DFT results

Al3Zr [I4/mmm, #139], F substituting for Al in an off-center position, Al on 4c sites, Al3Zr prototype (D0_23) by r²SCAN + defect scattering theory (remark: not checked against measurements) => direction-averaged residual resistivity per atomic percent in the dilute limit 38.6 μΩ cm per at.%, dilute-limit defect resistivity per at.% for current along a 24.2 μΩ cm per at.%, Δρ0,c per at.% in the dilute limit 67.3 μΩ cm per at.%
TiSi2 [Fddd, #70], Co atom occupying a Si lattice site (Co_Si), lattice parameters ordered a < b < c by PBEsol + defect scattering theory (remark: not checked against measurements; it's magnetic in only some functionals) => direction-averaged residual resistivity per atomic percent in the dilute limit 35.0 μΩ cm per at.%
CuAl2 [I4/mcm, #140], Sn atom occupying a Cu lattice site (Sn_Cu) by r²SCAN + defect scattering theory (remark: not checked against measurements) => direction-averaged residual resistivity per atomic percent in the dilute limit 2.42 μΩ cm per at.%, dilute-limit defect resistivity per at.% for current along a 2.56 μΩ cm per at.%, Δρ0,c per at.% in the dilute limit 2.14 μΩ cm per at.%
Al [Fm-3m, #225], N in an interstitial position (N_i) by RPBE + defect scattering theory => Δρ0/c in the dilute limit 3.65 μΩ cm per at.%
TaSi2 [P6_222, #180], Si self-interstitial (Si_i) by LAK + defect scattering theory (remark: not checked against measurements) => direction-averaged residual resistivity per atomic percent in the dilute limit 49.2 μΩ cm per at.%
RuAl [Pm-3m, #221], Zr atom occupying an Al lattice site (Zr_Al) by LAK + defect scattering theory (remark: not checked against measurements) => Δρ0/c in the dilute limit 4.15 μΩ cm per at.%
Al3Ti [I4/mmm, #139], Ti vacancy (V_Ti), D0₂₂ phase by PBEsol + defect scattering theory (remark: not checked against measurements) => direction-averaged residual resistivity per atomic percent in the dilute limit 40.0 μΩ cm per at.%
CoSi [P2_13, #198], Mo atom occupying a Si lattice site (Mo_Si) by PBEsol + defect scattering theory (remark: not checked against measurements; only the initial slope, as a whole at.% may add far less; may not be converged with the cell's size) => Δρ0/c in the dilute limit 173 μΩ cm per at.%
Al3Hf [I4/mmm, #139], Hf antisite on the Al site (Hf_Al), Al on 2b sites, Al3Ti prototype (D0_22) by RPBE + defect scattering theory (remark: not checked against measurements; spin-orbit coupling would change it) => direction-averaged residual resistivity per atomic percent in the dilute limit 7.82 μΩ cm per at.%
Rh [Fm-3m], Sn on Rh's site by r²SCAN + defect scattering theory => Δρ0/c in the dilute limit 3.29 μΩ cm per at.%
Cu [Fm-3m, #225], Cl at a substitutional site (Cl_Cu) by RPBE + defect scattering theory => Δρ0/c in the dilute limit 8.56 μΩ cm per at.%
CuAl [C2/m, #12], W atom occupying a Cu lattice site (W_Cu), Cu site, Wyckoff position 4i, nearest neighbor Al at 2.49 Å, β = 125° by r²SCAN + defect scattering theory (remark: not checked against measurements) => direction-averaged residual resistivity per atomic percent in the dilute limit 40.5 μΩ cm per at.%, dilute-limit defect resistivity per at.% for current along a 48.6 μΩ cm per at.%, dρ_0,b/dc (c → 0) 31.4 μΩ cm per at.%, Δρ0,c per at.% in the dilute limit 39.2 μΩ cm per at.%